rev-vdW-DF2 gives Hf3W3Ge2Si (P-62m) a calculated band gap Eg of 0.00 eV.
vdW-DF-cx gives Au2MgSn2Sr (P-3m1) a D(E) averaged from about 0.2 eV below to about 0.2 eV above EF of 0.345 states/eV per atom.
MACE-MPA-0 (machine-learned potential) gives Ga4SiGe3O14 (R-3m) (remark: without LO-TO splitting) an ω_max(Γ) of 910 1/cm.
DFT (r2SCAN) gives GaY4N5 (Imm2) a static dielectric constant ε0 of 12.5.
WC predicts that ErFO (R-3m) has a max. atomic spin moment ms of 2.869 μ_B.
hybrid DFT (HSE06) gives Cs2Se4TlV (I-42m) (-2.25% axial strain in the [110] direction) a mean atomic volume of 36.7 Å³/atom.
DFT (r2SCAN) gives C54 Ge2Ti ((001) biaxial strain, ε = +1%) a D(E) averaged from about 0.2 eV below to about 0.2 eV above EF of 0.334 states/eV per atom, a strain energy Es of 2.189 meV/atom and an average in-plane normal stress (+ tensile, − compressive) of 2.255 GPa.
DFT (r2SCAN) predicts that ordered In0.25Al0.75Sb (Amm2) has a lowest zone-center optical phonon frequency (negative if imaginary) of 39.99 1/cm, a mean κ_lat (T = 300 K) of 22.15 W/(m K) and an orientation-averaged phonon thermal conductivity at 300 K for isotopically pure material of 22.52 W/(m K).
r²SCANh predicts that Br5Cs2HfI (I4mm) (-1% axial strain in the [110] direction) has a calculated band gap Eg of 3.77 eV.
DFT (r2SCAN) predicts that CaZr2Ir2 (Fmmm) has a mean atomic volume of 22.4 Å³/atom.
HSE03 predicts that Ag4HfMg (Cmmm) (at p = 1.5 GPa) has a mean atomic volume of 18.0 Å³/atom.
DFT (PBEsol) predicts that PrAuPb (P63mc) has a total magnetic moment per atom of 0.72 μB per atom.
vdW-DF-cx predicts that CoNa2O2 (R-3m) has a total magnetic moment per atom of 0.68 μB per atom.
SCAN predicts that AgAs (P-3m1) (remark: doubtful: it includes the strain energy of another functional's geometry) has a formation energy per atom of 0.18 eV per atom.
DFT (PBEsol) predicts that Al2HfMg (P4/mmm) has an electrical resistivity at 300 K of 7.4 micro-ohm cm.
DFT (PBEsol) predicts that GaAl2Sb3 (I-4m2) (at 1 GPa) has a lowest zone-center optical phonon frequency (negative if imaginary) of 53.50 1/cm, a mean κ_lat (T = 300 K) of 30.69 W/(m K), a κL perpendicular to c at 300 K of 31.97 W/(m K) and an orientation-averaged phonon thermal conductivity at 300 K for isotopically pure material of 31.34 W/(m K).